DFT results

With r²SCAN+rVV10, we obtain for orthorhombic Ba3ThSe7 (Imm2) a gap slope with pressure of -56.9 meV/GPa, a calculated gap slope with log volume of 2.50 eV, a calculated least direct gap slope with log volume of 2.50 eV and a hydrostatic bulk modulus of 43.8 GPa.
Calculations on Ba2La2CoW2O12 (R-3m) with r²SCAN+U yield a site moments (Co) of 2.60 μB.
With r²SCAN+rVV10, we obtain for trigonal Li2AmBr6 (P-31m) a sizes of spin moments (with spin-orbit coupling, Am) of 5.15 μB.
With DFT (r2SCAN), we obtain for loellingite FeAs2 a distance to the next valence band of 0.00 eV.
With DFT (r2SCAN), we obtain for Zr4GaAlC2 (P-6m2) a shear modulus of 96.2 GPa, a Young's modulus of 233 GPa, a Poisson ratio of 0.21, a density of 5.86 g/cm³, a hydrostatic bulk modulus of 134 GPa and a universal anisotropy index of 0.03.
Calculations on Fe2NiPt8 (C2/m) with DFT (r2SCAN) yield a states at Fermi level with spin-orbit coupling of 0.72 per eV per atom and a cohesive energy with spin-orbit coupling of 5.19 eV/atom.
With r²SCAN+rVV10, we obtain for In2ZrBr2Cl4 (C2/m) a calculated least direct gap of 2.67 eV.
With r²SCAN+rVV10, we obtain for TlInPaBr6 (P-31c) a mean electron effective mass of 27.00 m_e.
Calculations on Zr3CoIr2Ga2Al (Amm2) with DFT (r2SCAN) yield a quadrupole coupling size (Ga) of 14.7 MHz, a highest NQR line (Ga) of 7.47 MHz, a field gradient Vzz (Al) of 1.08 ×10²¹ V/m², a field gradient's asymmetry (Al) of 0.35, a quadrupole coupling size (Al) of 3.83 MHz and a highest NQR line (Al) of 1.12 MHz.
Calculations on Mg2RhP (Amm2) with hybrid DFT (HSE06) yield a calculated band gap of 0.00 eV.
Calculations on K2InGaO4 (I-4) with DFT (r2SCAN) yield a mean electron effective mass of 0.40 m_e.
With DFT (r2SCAN), we obtain for the 237Np Mössbauer resonance in rhombohedral K4Pa3NpN8 (R-3m) an isomer shift against NpAl2 (Np) of -26 mm/s.
Calculations on orthorhombic CsK2AgBr4 (Cmcm) with r²SCAN+rVV10 yield a mean Bader basin volume (Cs) of 40.6 Å³, a mean Bader basin volume (K) of 21.4 Å³, a mean Bader basin volume (Ag) of 24.2 Å³ and a mean Bader basin volume (Br) of 44.0 Å³.
With r²SCAN+rVV10, we obtain for monoclinic HfI2Cl2 (P2/c) a mean Bader basin volume (Hf) of 12.8 Å³, a mean Bader basin volume (I) of 50.0 Å³ and a mean Bader basin volume (Cl) of 29.5 Å³.
Calculations on tetragonal Sr2Zn4Ga3Sn (P-4m2) with DFT (r2SCAN) yield a nearest neighbours (Zn–Ga) of 2.50 Å, a nearest neighbours (Zn–Sn) of 2.72 Å and a nearest neighbours (Sr–Zn) of 3.34 Å.
With DFT (r2SCAN), we obtain for rhombohedral MgTi3Ni4 (R-3m) (remark: metallic, and in good metals electrons carry most of the heat) a bulk over shear modulus of 2.48, a longitudinal sound speed of 5.97 km/s, a transverse sound speed of 3.06 km/s, a mean sound speed of 3.43 km/s, a Debye temperature of 429 K and a minimum lattice thermal conductivity of 1.2 W/(m K).
Calculations on tetragonal SrIn2Sn2 (I4/mmm) with DFT (r2SCAN) yield a formation energy of -0.29 eV/atom.
With DFT (r2SCAN), we obtain for trigonal Li2ZrF6 (P-31m) an electron density of states mass of 15 m_e, an effective density of conduction states at 300 K of 1.5e+21 per cm³, a distance to the next conduction band of 0.00 eV, a hole mass of 7.9 m_e, a hole density of states mass of 23 m_e and an effective density of valence states at 300 K of 2.8e+21 per cm³.
Calculations on monoclinic RbPdTe (C2/m) with r²SCAN+rVV10 yield a plasma frequency of 3.13 eV, a rms Fermi velocity of 5.95 ×10⁵ m/s, a resistivity times mean free path of 32.5 ×10⁻¹⁶ Ω m², a lowest plasma frequency of 0.12 eV, a highest plasma frequency of 4.63 eV and a resistivity times mean free path along best axis of 16.0 ×10⁻¹⁶ Ω m².
With DFT (r2SCAN), we obtain for monoclinic Hf5NbC5 (C2/m) an elastic constant (C46) of 4.3 GPa.
Calculations on rhombohedral BaSr2Mg2In2 (R-3m) with DFT (r2SCAN) yield a formation energy of -0.35 eV/atom.
Calculations on ThSe2Br2 (C2/m) with r²SCAN+rVV10 yield an elastic constant (C44) of 8.3 GPa, an elastic constant (C55) of 4.6 GPa, an elastic constant (C66) of 15.6 GPa, an elastic constant (C15) of -1.2 GPa, an elastic constant (C25) of -1.2 GPa and an elastic constant (C35) of -2.0 GPa.
With DFT (r2SCAN), we obtain for Zr6FeTe2 (P-62m) a field gradient Vzz (Fe) of -3.18 ×10²¹ V/m², a field gradient's asymmetry (Fe) of 0.26, a field gradient Vzz (Te) of -7.02 ×10²¹ V/m² and a field gradient's asymmetry (Te) of 0.10.
Calculations on the 121Sb Mössbauer resonance in hexagonal Sr2Ag2BiSb (P-6m2) with r²SCAN+rVV10 yield an isomer shift against InSb (Sb) of 1.58 mm/s, a quadrupole coupling (Sb) of 6.47 mm/s, a field gradient Vzz (Sb) of -14.8 ×10²¹ V/m² and a field gradient's asymmetry (Sb) of 0.00.
Calculations on CaPuV2O8 (I-4m2) with r²SCAN+U yield a mean Bader charge (Ca) of 1.65 e, a mean Bader charge (Pu) of 2.63 e, a mean Bader charge (V) of 2.28 e and a mean Bader charge (O) of -1.10 e.
Calculations on orthorhombic NiCu3 (Pnma) with DFT (r2SCAN) yield a mean Bader basin volume (Ni) of 11.3 Å³ and a mean Bader basin volume (Cu) of 11.1 Å³.
Calculations on trigonal Li3LuSb2 (P-3m1) with DFT (r2SCAN) yield a mean Bader basin volume (Li) of 3.8 Å³, a mean Bader basin volume (Lu) of 16.9 Å³ and a mean Bader basin volume (Sb) of 47.9 Å³.
With DFT (r2SCAN), we obtain for orthorhombic Zn3In3Ga8 (Immm) an interband ε2 (0.5 eV) of 208, an interband ε2 (0.75 eV) of 132, an interband ε2 (1 eV) of 105, an interband ε2 (1.25 eV) of 86, an interband ε2 (1.5 eV) of 59 and an interband ε2 (2 eV) of 28.
Calculations on orthorhombic Ir2CuB (Cmcm) with DFT (r2SCAN) yield a mean Bader basin volume (Ir) of 15.7 Å³, a mean Bader basin volume (Cu) of 10.2 Å³ and a mean Bader basin volume (B) of 5.7 Å³.
With DFT (r2SCAN), we obtain for cubic La3Tl (Pm-3m) a magnetisation of 0.094 T and a spin polarisation at Fermi level of 17 %.
With DFT (r2SCAN), we obtain for monoclinic Sc2Cr4In3C3 (C2/c) a field gradient Vzz (Sc) of -1.08 ×10²¹ V/m², a field gradient's asymmetry (Sc) of 0.81, a quadrupole coupling size (Sc) of 5.77 MHz and a highest NQR line (Sc) of 1.15 MHz.
Calculations on Ba2BeN2 (I4/mmm) with r²SCAN shifted to the HSE06 gap yield a refractive index at 589 nm (across c) of 2.54 and a refractive index at 589 nm (along c) of 3.28.